DFT results

| Compound | Symmetry | System | Method | Calculated band gap [eV] |
|---|---|---|---|---|
| Mg4NiAu2 | R-3m | (10-10) surface, 3.9 Å film | LDA | 0.00 |
| ordered Hg0.8Cd0.2Se0.8Te0.2 | Imm2 | - | HSEsol | 0.00 |
| CaPdNiP2 | - | (100) film, about 8 Å thick | HISS+SOC | 0.00 |
| Pd4Cu3Ga2 | P-3m1 | (10-10) surface, 10.9 Å film | PBEsol | 0.00 |
| Zr3Zn4In2 | C2/m | - | r²SCAN | 0.00 |
| Nb3Ru4Al | P4/mmm | (110) face, 4.3 Å film | HISS | 0.00 |
| SrNi4P2 | - | (001) film, about 9 Å thick (on the ordered crystal's own axes), with Ca for the outermost Sr | r²SCAN | 0.00 |
| Mg6AuZn | I4/mmm | (100) face, 11.4 Å film | HSE06 | 0.00 |